Calculated properties

Sr2ZnP2 (space group Cmc21) by r2SCAN and r2SCAN+rVV10 (remark: signs depend on the cell's orientation) -> r13 0.88 pm/V, r23 0.85 pm/V, r42 -0.58 pm/V, r33 -0.53 pm/V, r51 0.13 pm/V
tetragonal lithium hexafluoroplatinate(IV) (space group P42/mnm) by HSE06 hybrid DFT -> high-frequency dielectric constant 2.47, refractive index 1.57, Δn 0.051, sub-bandgap reflectance 0.049, electronic polarisability 7.65 Å³ per formula unit [experimental value: refractive index = 1.61 (single crystal, middle principal value)]
ZnSeO3 (space group Pnma) by r2SCAN meta-GGA -> percent a-axis strain at 1% volumetric strain 0.28, percent change in lattice parameter b per 1% change in volume 0.37, per cent change in c-axis length for a unit-cell volume change of 1 per cent 0.35
monoclinic BeHgTe2 (space group Cm), electrons as charge carriers by r2SCAN + spin-orbit coupling (remark: The undoped crystal's own electrons and holes change the coefficient by 10 μV/K or more up to 10¹⁸ per cm³ at 900 K, and the second set's often at heavier doping and lower temperature too. Those values hang on the gap, and on giving electrons and holes the same relaxation time. r2SCAN usually makes a gap too narrow. HSE06 gives these bands a gap of 1.37 eV) -> Seebeck coefficient S at T = 900 K and doping concentration 1e+18 cm⁻³ -638 μV/K, Seebeck coefficient S at T = 900 K and doping concentration 1e+19 cm⁻³ -461 μV/K, Seebeck coefficient S at T = 900 K and doping concentration 1e+20 cm⁻³ -269 μV/K, Seebeck coefficient S at T = 900 K and doping concentration 1e+21 cm⁻³ -103 μV/K
Lu2CAt2 (space group P-3m1) by r2SCAN+rVV10 -> square root of the c-axis mean-square displacement (MSD) of Lu at 298 K 0.085 Å, root mean square atomic displacement (Lu, ⊥ c, 298 K) 0.090 Å, square root of the c-axis mean-square displacement (MSD) of C at 298 K 0.097 Å, root mean square atomic displacement (C, ⊥ c, 298 K) 0.094 Å, square root of the c-axis mean-square displacement (MSD) of At at 298 K 0.101 Å, root mean square atomic displacement (At, ⊥ c, 298 K) 0.092 Å
monoclinic CdCu2GeTe2Se2 (space group C2) by r2SCAN + spin-orbit coupling (remark: The undoped crystal's own electrons and holes change the coefficient by 10 μV/K or more up to 10¹⁸ per cm³ at 300 K, up to 10¹⁹ at 600 K and up to 10²⁰ at 900 K, and the second set's often at heavier doping and lower temperature too. Those values, of which some even have their sign reversed, hang on the gap, and on giving electrons and holes the same relaxation time. r2SCAN usually makes a gap too narrow. HSE06 gives these bands a gap of 0.69 eV) -> undoped electrical conductivity over relaxation time at 300 K 0.060 ×10¹⁸ per Ω m s, undoped electrical conductivity over relaxation time at 600 K 0.56 ×10¹⁸ per Ω m s, undoped electrical conductivity over relaxation time at 900 K 1.8 ×10¹⁸ per Ω m s
rhombohedral Ga4HgAs4S (space group R3m) by HSE06 + spin-orbit coupling -> a-axis electrical conductivity per relaxation time σ/τ of the undoped material at 600 K 0.00013 ×10¹⁸ per Ω m s, a-axis electrical conductivity per relaxation time σ/τ of the undoped material at 900 K 0.0066 ×10¹⁸ per Ω m s, c-axis electrical conductivity per relaxation time σ/τ of the undoped material at 600 K 0.00012 ×10¹⁸ per Ω m s, c-axis electrical conductivity per relaxation time σ/τ of the undoped material at 900 K 0.0062 ×10¹⁸ per Ω m s
aluminium by r2SCAN meta-GGA -> √⟨u²⟩ per Cartesian component for Al at 0 K 0.055 Å
tetragonal Sn2CaS3 (space group I4/mmm) by HSE06 + spin-orbit coupling -> a-axis electrical conductivity per relaxation time σ/τ of the undoped material at 300 K 0.00081 ×10¹⁸ per Ω m s, a-axis electrical conductivity per relaxation time σ/τ of the undoped material at 600 K 0.18 ×10¹⁸ per Ω m s, a-axis electrical conductivity per relaxation time σ/τ of the undoped material at 900 K 1.4 ×10¹⁸ per Ω m s, c-axis electrical conductivity per relaxation time σ/τ of the undoped material at 300 K 6.1e-05 ×10¹⁸ per Ω m s, c-axis electrical conductivity per relaxation time σ/τ of the undoped material at 600 K 0.012 ×10¹⁸ per Ω m s, c-axis electrical conductivity per relaxation time σ/τ of the undoped material at 900 K 0.079 ×10¹⁸ per Ω m s
half-Heusler PbPdZr (space group F-43m), evaluated at temperature T = 600 K by r2SCAN meta-GGA -> wavenumber below which vibrational modes carry 50% of the heat current 43 cm^-1, wavenumber below which vibrational modes carry 90% of the heat current 88 cm^-1
monoclinic MoDyO4F (space group P21/c) by r2SCAN meta-GGA -> E_f -3.1 eV/atom
CrVO4-type titanium(III) orthophosphate, evaluated at temperature T = 600 K by r2SCAN+U -> κph ∥ a 10 W m⁻¹ K⁻¹, lattice thermal conductivity along the b axis 7.3 W m⁻¹ K⁻¹, lattice thermal conductivity along the c axis 7.5 W m⁻¹ K⁻¹
tetragonal NdSeF (space group P4/nmm) by r2SCAN meta-GGA -> high-frequency dielectric constant 6.10, ionic contribution to the dielectric constant 9.56, refractive index 2.47, Δn 0.350, sub-bandgap reflectance 0.179, electronic polarisability 8.78 Å³ per formula unit
Ce3AgGeS7 (space group P63), at 300 K by r2SCAN meta-GGA -> upper cut-off frequency enclosing 50% of the integrated spectral thermal conductivity κ(ω) for 100 nm grains 46 cm^-1, upper cut-off frequency enclosing 90% of the integrated spectral thermal conductivity κ(ω) for 100 nm grains 97 cm^-1
tetragonal BiCa2Ba2AsO (space group I4mm), evaluated at temperature T = 600 K by r2SCAN+rVV10 -> median free path ℓ of the phonons that carry heat 18 nm, v_median of heat-carrying phonons 2.1 km/s, median relaxation time τ of the heat carriers 7.8 ps
cubic OsInBa2O6 (space group Fm-3m) by r2SCAN meta-GGA -> E_f -2.2 eV/atom
triclinic In3ZnAsSe4 (space group P1), mobile holes (h⁺) by r2SCAN + spin-orbit coupling -> (S²σ/τ)_max at T = 300 K 7.2 ×10¹⁰ W/(m K² s), (S²σ/τ)_max at T = 600 K 24 ×10¹⁰ W/(m K² s), (S²σ/τ)_max at T = 900 K 42 ×10¹⁰ W/(m K² s)
monoclinic AlAgBa2S4 (space group P21/c) by r2SCAN+rVV10 (remark: without LO-TO splitting) -> highest optical phonon frequency at Γ 482 cm^-1
triclinic Li2Cs2GeO4 (space group P-1) by r2SCAN meta-GGA -> formation energy relative to the convex hull 0.0 meV per atom, cohesion energy 4.17 eV/atom, ρ 4.59 g/cc
orthorhombic NbZrP (space group Pnma) by r2SCAN meta-GGA -> superconducting Tc for a Coulomb pseudopotential of 0.10 0.59 K, superconducting Tc for a Coulomb pseudopotential of 0.16 0.00 K
orthorhombic HgMgSe2 (space group Pmn21) by r2SCAN + spin-orbit coupling (remark: The undoped crystal's own electrons and holes change the coefficient by 10 μV/K or more up to 10¹⁸ per cm³ at 900 K, and the second set's often at heavier doping and lower temperature too. Those values hang on the gap, and on giving electrons and holes the same relaxation time. r2SCAN usually makes a gap too narrow. HSE06 gives these bands a gap of 1.31 eV) -> Seebeck tensor component Saa at 600 K without doping -190 μV/K, Seebeck tensor component Saa at 900 K without doping -150 μV/K, intrinsic Seebeck coefficient along the b axis at 600 K -778 μV/K, intrinsic Seebeck coefficient along the b axis at 900 K -521 μV/K, thermopower S (undoped, c direction, 600 K) -573 μV/K, thermopower S (undoped, c direction, 900 K) -381 μV/K
Cd2GeAs4 (space group Pnma) by r2SCAN meta-GGA -> rms vibrational amplitude of Cd in the a direction at 298 K 0.134 Å, rms displacement of Cd along the b axis at 298 K 0.142 Å, square root of the c-axis mean-square displacement (MSD) of Cd at 298 K 0.117 Å, rms vibrational amplitude of Ge in the a direction at 298 K 0.109 Å, rms displacement of Ge along the b axis at 298 K 0.094 Å, square root of the c-axis mean-square displacement (MSD) of Ge at 298 K 0.099 Å
triclinic MoVSrO6 (space group P1) by r2SCAN+U and HSE06 (remark: signs depend on the cell's orientation) -> piezoelectric charge coefficient d11 1.4 pC/N, piezoelectric charge coefficient d12 -0.8 pC/N, piezoelectric charge coefficient d13 -3.5 pC/N, piezoelectric charge coefficient d14 -1.4 pC/N, piezoelectric charge coefficient d15 4.3 pC/N, piezoelectric charge coefficient d16 -2.5 pC/N
CuMg2F6 (space group P42/mnm) by r2SCAN meta-GGA -> minimum Cu–F interatomic distance 1.93 Å, minimum Mg–F interatomic distance 1.94 Å